Simulation summary

Compound & Symmetry & Method & Hole effective mass in the Fröhlich model [m_e] & Electron Fröhlich mass [m_e] \\
\hline
BT4 & Pmmn & r2SCAN & 6.0 & 3.0 \\